Computed values

vdW-DF2 run on PbHfO3 (lead hafnate) in R-3, no. 148, (11-20) face, 5.6 Å film finished: EA = 3.08 eV
PET-OMAD-S (machine-learned potential) run on ZnCd4Se4Te in Cm, no. 8, neutral vacancy on the Se sublattice (V(Se)) (site 2 of 4), 30-atom cell, from the pure elements finished: formation energy E_f = 2.64 eV
DFT-PBEsol run on LuO2 in C2/m, (010) surface, 5.3 Å film finished: EA = 1.76 eV
DFT-r2SCAN run on YInO3 (yttrium indium oxide) in P63cm, no. 185, W substitutional on Y (W(Y)) (site 2 of 2), 1 in 6 (remark: doubtful) finished: ΔE_sub = 7.48 eV
MS-PBEl run on cubic titanium trialuminide, Pt substitutional on Al (Pt(Al)), 1 in 24 (remark: doubtful: it includes the strain energy of another functional's geometry) finished: ΔE_sub = -2.67 eV
DFT-PBEsol run on rock-salt barium monoxide finished: bulk modulus K = 78 GPa [expt.: bulk modulus = 66.2 GPa (6-coordinated)]
DFT-HSE06 run on ZrFe2Si in Fm-3m finished: calculated maximum bandgap in the neighbourhood of the Fermi energy = 2.106 eV, calculated gap between the highest occupied and lowest unoccupied levels = 2.106 eV
DFT-r2SCAN run on TaLaN2O in P21/m, no. 11, C substitutional on N (C(N)) (4-fold site), 1 in 12 finished: ΔE_sub = 4.11 eV
DFT (LDA) run on Cd2HgTe3, (010) film, about 14 Å thick ({110} on the underlying cubic axes), with S for the outermost Te finished: EA = 5.02 eV
DFT (LDA) run on Zr2CoGa in P21/m finished: DOS near EF (about ±0.2 eV) = 0.817 states/eV per atom
SOGGA run on SrMg2Rh2 in I4/mmm, Li substituting for Mg, 1 in 10 finished: DOS near EF (about ±0.4 eV) = 0.721 states/eV per atom
r2SCAN+D3(BJ) run on Zr5P2Se4 in C2/m, no. 12, neutral P-on-Zr antisite defect (P(Zr)) (site 3 of 3), 33-atom cell finished: mean outward displacement of first-shell atoms from the defect site = -0.065 Å, greatest distance moved by any host atom = 0.109 Å
SevenNet-l3i5 (machine-learned potential) run on Al2Cu3Co2 in R3m, no. 160 finished: Voigt–Reuss–Hill shear modulus = 51.46 GPa, VRH Young's modulus = 140.3 GPa, stiffness matrix element C11 = 237.5 GPa, stiffness matrix element C12 = 135.0 GPa, stiffness matrix element C13 = 122.4 GPa, stiffness matrix element C33 = 310.1 GPa
DFT-r2SCAN run on CaZrNbVO8 in I-4m2 finished: heat of formation = -3.15 eV atom⁻¹
vdW-DF-cx run on Al6PAs5 in C2, no. 5 finished: calculated direct band gap = 1.470 eV
OFR2 run on Ti2Zr3Hf3N8 in Cm, no. 8, neutral vacancy on the N sublattice (V(N)) (next to 2 Hf, 2 Ti and 2 Zr), 48-atom cell, from the pure elements (remark: doubtful: it includes the strain energy of another functional's geometry) finished: formation energy E_f = 3.55 eV
DFT-HSE06 run on (010) Ba2SiO2S2 surface in P21/m, no. 11, 9.1 Å film finished: surface formation energy = 0.46 J/m^2
PET-MAD-S 1.6 (machine-learned potential) run on Ga6LaCa2 in P6/mmm, no. 191 finished: bulk modulus K = 55 GPa
DFT-HSE06 run on (100) AlNi4Fe surface in C2/m, no. 12, 3.8 Å film (remark: doubtful) finished: work function Φ = 3.85 eV
MS1 run on In4SbSe3 in I4/mmm, no. 139, neutral vacancy on the In sublattice (V(In)) (next to 2 Sb and 4 Se), 32-atom cell finished: DOS near EF (about ±0.4 eV) = 0.293 states/eV per atom
DFT-r2SCAN run on GaMg in Cmcm, no. 63, Pb substitutional on Mg (Pb(Mg)), 1 in 12 finished: ΔE_sub = 0.96 eV
DFT-r2SCAN run on Ag5Se in P-62m, no. 189, neutral vacancy on the Se sublattice (V(Se)), 36-atom cell finished: mean outward displacement of first-shell atoms from the defect site = -0.077 Å, greatest distance moved by any host atom = 0.105 Å
DFT-r2SCAN run on (110) Ga2SiS surface in I-42d, no. 122, 9.8 Å film finished: EA = 4.24 eV
DFT (LDA) run on ordered In0.8Ga0.2P in I-4, no. 82, Al substitutional on In (Al(In)), 6.25% Al finished: calculated maximum bandgap in the neighbourhood of the Fermi energy = 0.638 eV, calculated gap between the highest occupied and lowest unoccupied levels = 0.638 eV [expt.: undoped In0.8Ga0.2P (alloy, F-43m): band gap = 1.54 eV (single crystal, 300 K, direct, absorption)]
TASK run on tetragonal SrHfO3 in I4/mcm, Co substituting for Hf, 1 in 6 (remark: doubtful: the moment doesn't fit the electron count, so bands are partly filled on this k-mesh) finished: calculated maximum bandgap in the neighbourhood of the Fermi energy = 1.784 eV, calculated gap between the highest occupied and lowest unoccupied levels = 0.000 eV [expt.: undoped SrHfO3 (cubic perovskite, Pm-3m): band gap = 6.1 eV]
DFT-PBEsol run on In3GaAl4Sb3As5 in Pm finished: E_mix (ref. In3GaAl4Sb8 and In3GaAl4As8, both Pm) = 19.26 meV atom⁻¹
DFT-PBEsol run on AgRu3Ti4 in Fmmm, no. 69 finished: heat of formation = -0.46 eV atom⁻¹
r2SCAN-L run on Ni5Si2 in P2/m, no. 10, Au substitutional on Ni (Au(Ni)) (11-fold site), 1 in 20 finished: DOS near EF (about ±0.4 eV) = 0.565 states/eV per atom
DFT-PBEsol run on Ti4Ca4O11 in Pm, no. 6 finished: lattice parameter a = 5.349 Å, unit cell dimension b = 7.592 Å, length of lattice vector c = 5.445 Å
r2SCAN+rVV10 run on Sn3Br2I4 in P-3m1, no. 164, Ag substitutional on Sn (Ag(Sn)) (next to 3 Br and 3 I), 1 in 12 finished: ΔE_sub = 1.38 eV
r2SCAN+SOC run on (110) Cu2Au3Ge surface in P4/mmm, no. 123, 8.8 Å film (remark: doubtful) finished: DOS near EF (about ±0.2 eV) = 0.272 states/eV per atom
DSH run on MoSnIn2O8 in Cmmm, no. 65 finished: calculated maximum bandgap in the neighbourhood of the Fermi energy = 2.924 eV, calculated gap between the highest occupied and lowest unoccupied levels = 2.924 eV